Simulation summary

r2SCAN with a full core hole predicts that an O atom (neighbours Ga at 1.82 Å (which has 4 O), In at 2.10 Å (4 O), In at 2.23 Å (5 O); 3.16 Å from the defect) at an O vacancy (charge +2; the missing O was bonded to 1 In and 2 Zn; nearest metals In at 2.3 Å, Zn at 2.5 Å, Zn at 2.8 Å, Ga at 3.2 Å and Ga at 3.4 Å) in low-density amorphous InGaZnO4 (4.75 g/cm³) (1 eV broadening applied, energy calibrant: measured ZnO peak) (remark: such values missed their lab check; a learned potential made the glass) has an O K-edge XANES onset energy at σ = 0.25 Mb of 530.52 eV, a spectral centroid Ec of the oxygen K-edge absorption in the range 528 to 548 eV of 538.19 eV, an O K-edge XAS peak position (1st of 4 peaks) of 532.6 eV, an O K-edge NEXAFS peak energy (2nd peak out of 4) of 538.4 eV, an O K-edge photoabsorption peak location (no. 3 of 4) of 541.1 eV and an energy of the 4th of 4 peaks in the oxygen K-edge X-ray absorption spectrum of 544.3 eV.